Simulation summary

formula & case & functional & average C–O bond length over 2 bonds to the defect C [Å] & total magnetic moment (spin contribution) [Bohr magnetons] \\
\hline
baddeleyite-type HfO2 & C_O-La_Hf complex, charge +3, at a 3-fold site of O, C1 symmetry & DFT (r2SCAN) & 1.312 & 0 \\